Calculated properties

- Zr3N2 [R3m], (11-20) surface, 4.8 Å film: DFT (LDA) workfunction 3.46 eV
- Pb8Te [#139]: DFT (r2SCAN) formation energy -0.02 eV per atom
- RuNiAl12 [Amm2], neutral Ni interstitial, 28-atom cell, from the pure elements: DFT (LDA) (remark: doubtful: it includes the strain energy of another functional's geometry) defect formation energy -0.98 eV
- CsLiCd3O4 [#8]: hybrid DFT (HSE06) calculated minimum direct band gap 2.317 eV
- (001)-oriented NbNi4 surface [#74], slab thickness = 6.1 Å: MGGAC near-Fermi-level density of states (DOS, window half-width ≈ 0.2 eV) 1.119 states/eV per atom
- BaSiF6 [#166]: DFT-PBEsol formation energy -3.58 eV per atom; vs experimental value: formation enthalpy = -2894 kJ/mol (298 K)
- WRuGe2 [Fm-3m]: DFT (r2SCAN) near-Fermi-level density of states (DOS, window half-width ≈ 0.4 eV) 1.052 states/eV per atom
- ordered YAuSi0.25Ge0.75 [#8]: PET-OMAD-S (machine-learned potential) bulk modulus B 99 GPa